Computed values

At the LAK on r2SCAN geometries level, an O atom (bonded to 4 Zn; 2.61 Å from the defect) at interstitial H (charge -1; as H on metal; nearest metals Zn at 1.7 Å, Ga at 1.8 Å, Zn at 2.7 Å, Ga at 2.9 Å and Zn at 3.0 Å) in amorphous InGaZnO4 (remark: such values missed their lab check; a learned potential made the glass; usually not the lowest form at this charge) shows a ¹⁷O quadrupolar coupling constant C_Q of 2.05 MHz.